{"compound": "AuInTe2", "space_group": "P3m1, No. 156", "method": "LDA", "remark": "doubtful", "mean Fermi velocity [10⁵ m/s]": 3.256}
{"compound": "BaZrPI", "space_group": "R3m", "method": "PBE", "mean Fermi velocity [10⁵ m/s]": 2.120}
{"compound": "CrB-type calcium monosilicide", "method": "r²SCAN", "remark": "doubtful", "mean Fermi velocity [10⁵ m/s]": 3.606}
{"compound": "TaCo2Ag", "space_group": "Fm-3m, No. 225", "method": "PBE", "mean Fermi velocity [10⁵ m/s]": 3.318}
{"compound": "B2 CoFe", "space_group": "Pm-3m, No. 221", "method": "PBEsol", "remark": "doubtful", "mean Fermi velocity [10⁵ m/s]": 3.423}
{"compound": "CaCd3", "space_group": "Pm-3m, No. 221", "method": "revPBE", "remark": "doubtful", "mean Fermi velocity [10⁵ m/s]": 8.043}
{"compound": "AuCu3-type ScIn3", "method": "PBE", "remark": "doubtful", "mean Fermi velocity [10⁵ m/s]": 5.895}
{"compound": "BaSi (barium monosilicide)", "space_group": "Cmcm, No. 63", "method": "rSCAN", "remark": "doubtful", "mean Fermi velocity [10⁵ m/s]": 2.426}
{"compound": "AuCu3-type YIn3", "method": "LDA", "remark": "doubtful", "mean Fermi velocity [10⁵ m/s]": 6.688}
{"compound": "Heusler MnCo2Sb", "space_group": "Fm-3m", "method": "r2SCAN+rVV10", "mean Fermi velocity [10⁵ m/s]": 8.421, "largest spin moment on one atom [μB]": 3.614}
{"compound": "L11 NiCu", "space_group": "R-3m", "method": "PW91", "mean Fermi velocity [10⁵ m/s]": 3.565, "largest spin moment on one atom [μB]": 0.167}
{"compound": "PdCd3", "space_group": "Pm-3m, No. 221", "method": "vdW-DF-cx", "mean Fermi velocity [10⁵ m/s]": 12.06}
{"compound": "ZrN (zirconium(III) nitride)", "space_group": "P63/mmc, No. 194", "method": "PBEsol", "remark": "doubtful", "mean Fermi velocity [10⁵ m/s]": 4.744}
{"compound": "Ru2FePb", "space_group": "Fm-3m, No. 225", "method": "LDA", "mean Fermi velocity [10⁵ m/s]": 2.876, "largest spin moment on one atom [μB]": 2.992}
{"compound": "AgAl", "space_group": "R-3m, No. 166", "method": "PBE", "remark": "doubtful", "mean Fermi velocity [10⁵ m/s]": 8.521}
{"compound": "TaVP2", "space_group": "Imm2, No. 44", "method": "r²SCAN", "mean Fermi velocity [10⁵ m/s]": 2.666}
{"compound": "HfZrN2", "space_group": "P-6m2, No. 187", "method": "vdW-DF-C09", "remark": "doubtful", "mean Fermi velocity [10⁵ m/s]": 4.839}
{"compound": "full-Heusler Co2FeGe", "method": "PBEsol", "mean Fermi velocity [10⁵ m/s]": 2.504, "largest spin moment on one atom [μB]": 2.749}
{"compound": "NiCu2", "space_group": "Immm, No. 71", "method": "PBE", "mean Fermi velocity [10⁵ m/s]": 4.562}
{"compound": "MgPb", "space_group": "Pmma, No. 51", "method": "PBEsol", "mean Fermi velocity [10⁵ m/s]": 11.37}
{"compound": "delafossite PtCoO2", "method": "PBEsol", "mean Fermi velocity [10⁵ m/s]": 6.388}
{"compound": "TaNbRu2", "space_group": "P4/mmm, No. 123", "method": "r²SCAN", "remark": "doubtful", "mean Fermi velocity [10⁵ m/s]": 3.965}
{"compound": "CsCl-type cobalt monoaluminide", "method": "r²SCAN", "remark": "doubtful", "mean Fermi velocity [10⁵ m/s]": 3.098}
{"compound": "α′-Ag3In", "space_group": "Pm-3m", "method": "r2SCAN+SOC", "mean Fermi velocity [10⁵ m/s]": 12.44}
{"compound": "hcp elemental gadolinium", "space_group": "P63/mmc, No. 194", "method": "revPBE", "mean Fermi velocity [10⁵ m/s]": 3.398, "largest spin moment on one atom [μB]": 7.818, "observed": "ordered moment = 6.44 μB (single crystal, for Gd, local 4f moment by spin density integration, below saturation at unstated measurement temperature, excludes conduction electron polarization, polarized neutron diffraction)"}
{"compound": "CoSe (cobalt monoselenide)", "space_group": "P63/mmc, No. 194", "method": "LDA", "remark": "doubtful", "mean Fermi velocity [10⁵ m/s]": 3.276}
{"compound": "AuGaTe2", "space_group": "R3m, No. 160", "method": "PBE", "remark": "doubtful", "mean Fermi velocity [10⁵ m/s]": 4.361}
{"compound": "Au3Cd", "space_group": "Pm-3m, No. 221", "method": "WC", "remark": "doubtful", "mean Fermi velocity [10⁵ m/s]": 11.02}
{"compound": "NiAg", "space_group": "P-6m2, No. 187", "method": "PBE", "mean Fermi velocity [10⁵ m/s]": 2.866, "largest spin moment on one atom [μB]": 0.233}
{"compound": "AgInSe2 (AISe)", "space_group": "P3m1, No. 156", "method": "LDA", "remark": "doubtful", "mean Fermi velocity [10⁵ m/s]": 2.501}
{"compound": "Janus PtSSe", "method": "vdW-DF-C09", "mean Fermi velocity [10⁵ m/s]": 4.043}
{"compound": "Pt2AuAg", "space_group": "C2/m, No. 12", "method": "PBEsol", "remark": "doubtful", "mean Fermi velocity [10⁵ m/s]": 6.282}